Task: estimate the scattering in proportion to the density of states in r²SCAN with spin-orbit coupling result for TiSe5 (Cmcm, #63) (temperature: 300).
Answer: Seebeck coefficient without doping at 300 K, with scattering in proportion to the density of states 85 μV/K

Task: estimate the scattering in proportion to the density of states in r²SCAN with spin-orbit coupling result for CoGa3 (P42/mnm) (temperature: 300).
Answer: Seebeck coefficient without doping at 300 K, with scattering in proportion to the density of states -19 μV/K